DFT results

| Formula | Space group | System | Method | Remark | Result |
|---|---|---|---|---|---|
| B in place of one Ru atom 2.2 Å below the Ru/Si-terminated CsCl-type RuSi(110) surface | - | B relaxes off the site | rev-vdW-DF2 | - | height of B relative to the top atomic plane of the clean surface -1.29 angstrom; off-site displacement of B 1.32 angstrom; B–Ru NN distance 2.07 angstrom; B–Si NN distance 2.21 angstrom; Bader effective charge of B -0.08 e; max. host atom displacement 0.85 angstrom |
| α-cristobalite SiO$_2$(101) slab with 4.9 single Si–OH groups per square nanometer of surface | - | reaction O-H* + SiMe3(NHSiMe3) → O-SiMe2(NHSiMe3)* + CH4 (first ligand exchange), 1.63 nm² cell | RPBE//r2SCAN+rVV10 | r2SCAN+rVV10 missed its lab check on barriers | E(TS) − E(adsorbed reactants) 1.98 eV; transition state energy E$_{TS}$ referenced to the non-interacting reactants 2.24 eV; activation barrier for the reverse reaction, starting from the adsorbed products 3.40 eV; effective barrier with desorption included (largest climb from any state to a later one along the reaction path) 2.24 eV |
| polar Pca2₁ HfO$_2$ with cation-site Sc and anion-site F fractions of 12.5% and 6.25% respectively | - | stress-free, one quasi-random Hf28Sc4O60F4 cell, lowest unconstrained path found for polarization reversal in 32 formula units | LDA | not checked against measurements | energy barrier to polarisation reversal, ΔE$_b$ 47.0 meV per formula unit |
| monoclinic As$_2$Se$_3$ | - | oxygen interstitial (O$_{i}$) | r2SCAN+rVV10 | - | Bader charge of the O atom in charge state 0 -1.07 e; Bader charge of the O atom in charge state -2 -1.18 e |
| ZrN | Fm$\bar{3}$m | silicon diffusion by exchange with a vacancy, on N's site, paired with a vacancy of N | r²SCAN | this method missed its lab check | activation energy of diffusion at a fixed vacancy concentration 3.18 eV |
| aqueous cleavage of the Si-As bond of Si(OH)3-AsH2 (a cluster model of arsenic-doped silicon) by HF | - | 3 further explicit waters, etchant at 1 mol/L, associative path | ωB97M-V/SMD//B3LYP-D4 | this method missed its lab check | ΔG$_{RC}$ relative to isolated reactants (T = 25 °C) 23.4 kJ/mol; ΔG of TS1 for Si-F bond formation at 25 °C with respect to the separate reactants 58.5 kJ/mol; free energy of intermediate 1 (adduct) at 25 °C with respect to the separated reactants 40.5 kJ/mol; G(TS2) − G(separated reactants) for the Si–As bond-breaking step at 25 °C 55.9 kJ/mol; Gibbs free energy of the second intermediate (bond cleaved, new group on the central atom) relative to the separated reactants at 25 °C 35.9 kJ/mol; G(product complex) − G(separated reactants) at 25 °C -90.0 kJ/mol |
| otherwise H-passivated Si(001)-2×1 surface | - | reaction Ge2H6(g) → GeH3* + GeH3* (dissociative adsorption; GeH3 goes to the Si atom and GeH3 to the Sb atom) at the two atoms of one dimer (bare Si and bare Sb), 2.36 nm² cell | HSE06-D3(BJ)//r2SCAN+rVV10 | not checked against measurements; other bonds change too; the surface rearranged as it relaxed | ΔE$_{rxn}$ from the separated reactants to the product -0.62 eV |
| the aqueous conversion of [Ce(OH)3(H2O)4]⁺ (pentagonal bipyramidal, singlet) to [CeO(OH)(H2O)4]⁺ (octahedral, singlet) | - | balanced by liquid water | PBE0-D3(BJ)/SMD//B3LYP-D4 with no outer waters | not checked against measurements | standard Gibbs free energy change at 25 °C -5.8 kJ/mol |
| clean (001)-oriented monoclinic HfO$_2$ surface | - | surface O atom (bonded to 2 Hf, and to Al of the adsorbate; 0.1 Å above the adsorbate-free surface's top heavy atom; O-Hf 2.02 to 2.22 Å, O-adsorbate Al 1.81 Å) beside reacted AlMe3 (split into C2H6Al (on Hf and O) and CH3 (on Hf)), coverage 0.95 per nm² | PBEsol ΔSCF on r2SCAN+rVV10 geometries | its lab check passed, but had no case like this; the surface is metastable, as it has a lower form; other products may be lower | O 1s core ionization energy (relative to the vacuum level of the surface with no adsorbate, calibrated using one experimental peak) 536.13 eV; O 1s core-level shift with respect to the substrate line -0.05 eV |
| non-crystalline InGaZnO$_4$ with 6.9 surface OH groups per square nanometer | - | Mo(CO)6 adsorbed, 1.16 nm² cell | transition-state theory on ωB97M-V//r2SCAN+rVV10 | not checked against measurements; one patch of a glass that a learned potential made; the slab has a lower form | Arrhenius E$_a$ for molecular desorption at 250 °C 0.66 eV; log10 k$_{des}$ (k$_{des}$ in s⁻¹) for desorption of the intact molecule at 150 °C 9.1; log10 k$_{des}$ (k$_{des}$ in s⁻¹) for desorption of the intact molecule at 250 °C 10.6; log10 k$_{des}$ (k$_{des}$ in s⁻¹) for desorption of the intact molecule at 350 °C 11.6; log10 k$_{des}$ (k$_{des}$ in s⁻¹) for desorption of the intact molecule at 450 °C 12.4 |
| 4H-SiC | P6$_3$mc | zinc interstitial (Zn$_{i}$) | r2SCAN with HSE06 band edges | a further charge may be stable; a lower state may be missing | maximum stable charge state, q$_{max}$ 2 e; lowest thermodynamically stable charge state 0.00 e |
| bare W(110) | - | reaction EtSH → SEt* + H* (dissociative adsorption), 1.13 nm² cell | transition-state theory on rev-vdW-DF2//r2SCAN+rVV10 | r2SCAN+rVV10 missed its lab check on barriers | log10 of the rate constant in s⁻¹ from the adsorbed state at 100 °C 10.3; log10 of the rate constant in s⁻¹ from the adsorbed state at 200 °C 10.8; log10 of the rate constant in s⁻¹ from the adsorbed state at 300 °C 11.1; log10 of the rate constant in s⁻¹ from the adsorbed state at 400 °C 11.3 |
| perovskite SrTiO3 with 1 Hf for Ti in 4 formula units | - | (110) film at +2% biaxial strain, space group P1, pseudocubic axes a ≤ b | LDA | not checked against measurements; for one orientation of the dopants | lattice parameter a 3.909 angstrom; b-axis length 3.913 angstrom; unit cell parameter c 3.981 angstrom; volume per formula unit 60.86 Å³; mean bridging-anion bond angle between neighbouring octahedra 166.0 deg; largest cell-angle deviation Δθ$_{max}$ from 90° 2.1 deg |
| gaseous EtOH | - | name: ethanol | ωB97M-V//ωB97X-D3(BJ) | - | ΔE$_{relax}$ (cation, neutral geometry → cation geometry) -0.36 eV |
| amorphous oxide with a metal composition of In:Ga:Zn = 1:3:2 | - | O atom (bonded to 1 In and 2 Ga; 2.45 Å from the defect) at an O vacancy holding two H (charge +2; as one H on metal and a hydroxyl; the missing O was bonded to 2 In and 1 Ga; nearest metals Ga at 1.9 Å, In at 2.1 Å, In at 2.2 Å, Ga at 3.2 Å and Ga at 3.2 Å) | HSE06 on r2SCAN geometries | such values missed their lab check; a learned potential made the glass | oxygen-17 quadrupolar coupling C_Q 5.98 MHz |
| amorphous Si3N4 with 4.3 NH2 and 4.3 NH per nm² | - | inhibitor layer of chlorotrimethylsilane (bound by SiMe3Cl + H* → SiC3H9* + HCl), 1.16 nm² cell, 0.9 molecules per nm² | r2SCAN+rVV10 | one patch of a glass that a learned potential made; the slab has a lower form; this layer may not form | average Si-N bond length to the surface 1.72 angstrom; average Bader charge on each molecule's largest adsorbed fragment 0.79 e; μ$_{cell}$(inhibited) − μ$_{cell}$(uninhibited), positive for the positive end outward -0.14 e Å |
| Si(100)-(2×1), with one OH and one H on each dimer, and every OH on the same side of the row | - | C atom (in C5H9N2, which has no bond to the surface; bonded to 3 H and N; C-N 1.46 Å) of reacted 1,3-dimethylimidazol-2-ylidene (turned into C5H9N2 (with H from the slab, with no bond to the surface)), coverage 0.85 per nm² | r2SCAN ΔSCF on r2SCAN+rVV10 geometries | other products may be lower | C 1s core ionization energy (relative to the vacuum level of the surface with no adsorbate, calibrated using one experimental peak) 291.44 eV |
| α-Al$_2$O$_3$ | - | chlorine–vacancy complex (ClO–VO), in its lowest form at each charge | DD-r2SCAN | not checked against measurements | algebraically smallest eigenvalue of P$_{ij}$, the elastic dipole tensor, in the +1 charge state with E$_F$ at the valence-band edge (positive if the crystal expands) 10.0 eV; intermediate principal value of the elastic dipole tensor (positive = expansive) for charge state +1, Fermi level at the VBM 15.2 eV; maximum eigenvalue of the elastic dipole tensor P$_{ij}$ for q = +1 and E$_F$ = E$_{VBM}$ (positive = expansive) 27.0 eV |
| adlayer of atomic Si on Si-terminated tetragonal WSi2(112) | - | 1.24 nm² cell | r2SCAN+rVV10//rev-vdW-DF2 | not checked against measurements | average formation energy per adsorbate at a coverage of 0.8 nm⁻², relative to gas-phase SiH$_4$ and H$_2$ -0.06 eV; average formation energy per adsorbate at a coverage of 2.4 nm⁻², relative to gas-phase SiH$_4$ and H$_2$ -0.07 eV; average formation energy per adsorbate at a coverage of 4.8 nm⁻², relative to gas-phase SiH$_4$ and H$_2$ -0.13 eV; average formation energy per adsorbate at a coverage of 12.1 nm⁻², relative to gas-phase SiH$_4$ and H$_2$ 0.03 eV |
| [Mn(C$_6$H$_5$O$_7$)(H$_2$O)$_4$]⁻ anion in water | - | octahedral, sextet, ligand bound by 2 carboxyl O, protonated at alcohol O; ligand, in any protonation state: citrate | B3LYP-D4/C-PCM with no outer waters | - | maximum harmonic vibrational wavenumber 3836 cm⁻¹ |
| S at the Σ3 (110) twist grain boundary in bcc Mo | - | one solute atom per 0.84 nm² | r²SCAN | this method missed its lab check | minimum segregation energy over all sites, relative to a substitutional site in bulk Mo (negative if bound) -0.63 eV |
| gas-phase electron-impact dissociative ionization e + GeCl$_2$(NH$_3$) → GeCl(NH$_3$)⁺ + Cl + 2e | - | - | PBE0-D3(BJ)//ωB97X-D3(BJ) | not checked against measurements | thermochemical threshold E$_{th}$(0 K) 10.44 eV |
| YRhSi | Pnma | r2SCAN structure, axes b < a < c | r2SCAN with spin–orbit coupling + Boltzmann transport with a constant mean free path | the same calculation in r2SCAN missed its lab check | 1/(e·abs(mean R$_H$)) at 295 K 16.3 ×10²² cm⁻³; Hall mobility at 295 K normalized to a 1 nm mean free path 0.170 cm²/Vs |
| the reaction C2H2* → 2 CH* on Rh(111) precovered with 4.0 C per nm² | - | 1.01 nm² cell | harmonic transition-state theory on rev-vdW-DF2 | this method missed its lab check on clean surfaces' barriers; the barrier may be far too high, as the top wasn't joined to the reactant; any barrier to entering the layer is left out; no saddle, as the path falls straight to the products | common logarithm of the reaction probability per surface collision from the gas phase at 300 °C, layer blocking not included 0.0 |
| HfBr$_4$ adsorbed on the Si-terminated HfSi(210) surface (b < c < a) | - | - | optB88-vdW//rev-vdW-DF2 | the same calculation in rev-vdW-DF2 missed its lab check | ΔE$_{ads}$ (negative for stable adsorption) -2.81 eV; formation energy with Hf(s), HBr(g) and H$_2$(g) as reference states -8.61 eV |
| Mo on the Si site at the (110) twin boundary in MnP-type NiSi | - | 1.47 solute atoms per nm² | PBEsol | not checked against measurements | E$_{seg}$ (best site, relative to the matching site in bulk NiSi, negative if bound) -1.30 eV |
| Cl-covered Si(001)-2×1 | - | reaction H2(g) + Cl* → H* + HCl(g) (exchange with a surface group; the two bonds swap partners) at a surface Ge atom next to Ge, 2.36 nm² cell | transition-state theory on ωB97M-V//r2SCAN+rVV10 with a CCSD(T) cluster correction | not checked against measurements | base-10 logarithm of the per-site rate (s⁻¹, per free site) of barrier crossing from the gas at 1 Torr and 400 °C -10.3; base-10 logarithm of the per-site rate (s⁻¹, per free site) of barrier crossing from the gas at 1 Torr and 600 °C -7.0; base-10 logarithm of the per-site rate (s⁻¹, per free site) of barrier crossing from the gas at 1 Torr and 800 °C -4.9; base-10 logarithm of the per-site rate (s⁻¹, per free site) of barrier crossing from the gas at 1 Torr and 1000 °C -3.4 |
| wurtzite-type AlN with zinc substituted on 8.33% and titanium on 8.33% of the cation sites | - | (0001) film at -3% biaxial strain, one quasi-random Al40Zn4Ti4N48 cell | r2SCAN+rVV10 | - | ECN(N) 3.9; average bond distance of N to its bonded neighbors 1.873 angstrom |
| the aqueous equilibrium [Cr(OH)2(H2O)4]⁺ ⇌ [Cr(OH)3(H2O)3] + H⁺ | - | - | r2SCAN-D4/SMD//B3LYP-D4 with no outer waters and a literature proton hydration energy | the same calculation in ωB97M-V/SMD missed its lab check; the method's mean absolute error on like measurements is 4.0 log units | pK_a at 25 °C 7.0 |
| oxygen interstitial in a-In$_2$O$_3$ | - | at a site where it rests at charge 0 as a peroxide ion, with O bonded to In at 2.16 Å, In at 2.22 Å, and O bonded to In at 2.11 Å, In at 2.33 Å, In at 2.53 Å, Fermi level at the conduction band minimum, against ½O2 | HSE06 (relaxed in HSE06) | a learned potential made the glass; not checked against measurements, and a related check on crystals missed; one site in one model | E$_f$ (q = 0) 0.81 eV; E$_f$ (q = -1) 0.85 eV; E$_f$ (q = -2) 0.17 eV |
| Gd+Ta co-substituted HfO$_2$ with the tetragonal P42/nmc structure (cation-site fractions: 6.25% Gd, 6.25% Ta) | - | stress-free, one quasi-random Hf28Gd2Ta2O64 cell | r²SCAN | not checked against measurements; the tetragonal cell is distorted, and is tetragonal only on average; 4f levels left out | computed E$_g$ (counting any defect levels) 4.35 eV |
| A-type La$_2$O$_3$ | - | silicon–vacancy complex (SiLa–VO), in its lowest form at each charge | HSE06 | the supercell may bias an open shell's anisotropy; it may have changed its form; not checked against measurements | Fermi level above E$_V$ at which the stable charge state changes between +3 and +2, with +2% biaxial strain in the (001) plane 3.658 eV |